{"formula": "Nb₃Fe₃Ni₃In₂Ga", "sg": "Imm2", "xc": "MACE-MPA-0 (machine-learned potential)", "formation energy from the elements [eV atom⁻¹]": -0.10}
{"formula": "TaVSn", "sg": "Imma", "xc": "MACE-MPA-0 (machine-learned potential)", "incompressibility [GPa]": 178}
{"formula": "YScIn₂N₄", "sg": "P4mm", "case": "-1% biaxial strain parallel to (001)", "xc": "vdW-DF3-opt1", "volume per atom [Å³/atom]": 12.6}
{"formula": "Y₁₀PN", "sg": "P2/m", "case": "+2% biaxial strain parallel to (001)", "xc": "HISS", "volume per atom [Å³/atom]": 30.7}